{"compound": "LiNbO3-type ZnGeO3", "space_group": "R3c", "system": "+2% uniaxial strain along [11-20]", "method": "r2SCAN+D3(BJ)", "theoretical smallest direct gap [eV]": 2.347}
{"compound": "tetragonal AgLaMg4", "space_group": "P4/mmm", "method": "AM05", "remark": "without LO-TO splitting", "highest zone-center phonon [cm-1]": 249}
{"compound": "K2LiScI2Br4", "space_group": "I4/m", "method": "r²SCAN", "static dielectric constant": 12.3}
{"compound": "CoNiAl4", "space_group": "P4/mmm", "method": "PET-OMat-S (machine-learned potential)", "volume [Å³/atom]": 15.2}